Computed values

At the r²SCAN+rVV10//rev-vdW-DF2 level, the reaction AlH3(N(CH3)3)* → AlH2(N(CH3)3)* + H* on Rh(111) precovered with 1.9 acac per nm² (1.57 nm² cell, acac: acetylacetonate) (remark: the same calculation in rev-vdW-DF2 missed its lab check on clean surfaces' barriers; it may split as it lands; the slab's lower magnetic state isn't used) shows a forward activation barrier from the adsorbed reactant of 0.00 eV.